We ran DFT-PBE on MnFe2Co in P2/m, no. 10 (+2% equibiaxial strain in (001)) and found that its D(E) averaged from about 0.2 eV below to about 0.2 eV above E_F is 1.130 states/eV per atom, its spin polarisation in the vicinity of the Fermi level is 36.34 %, its max. atomic spin moment m_s is 2.343 Bohr magnetons, its strain-induced change in total energy is 7.665 meV atom⁻¹ and its avg. in-plane stress (+ = tension) is 5.319 GPa.